Calculated properties

| crystal | functional | result |
|---|---|---|
| Ge in Si(001) under +3.5% strain exposed to Cl at Δμ_Cl = −0.6 eV | r2SCAN | excess surface free energy per unit area 0.984 J/m^2; distance from a phase boundary 0.40 eV; segregation energy ΔE_seg -0.0371 eV |
| Si in Ge(001) under −1.5% strain exposed to Sb at Δμ_Sb = −0.03 eV | VASP (PBE) | excess surface free energy per unit area 0.236 J/m^2; chemical potential Δμ at clearing -0.622 eV; mean value of the surface stress 0.161 N/m; distance from a phase boundary 0.59 eV; segregation energy ΔE_seg 0.0484 eV |